Calculated properties

When Sc4C2SbTe (11-20) (No. 187) (3.4 Å film) is calculated with r²SCAN+SOC, the workfunction is 3.2 eV.